First-principles data

Within r2SCAN+rVV10, the reaction O-SiH3* + MeNH2 → O-SiH2(NHMe)* + H2 (co-reactant's ligand exchange; following O-H* + SiH3(NiPr2) → O-SiH3* + HNiPr2; the grafted Si is bonded to one O of the surface) on α-cristobalite SiO2(101) surface with 4.9 single silanol groups/nm² (1.63 nm² supercell) is found to have a length of the newly formed Si–N bond in the product of 1.73 Å and a length of the newly formed H–O bond in the product of 1.01 Å.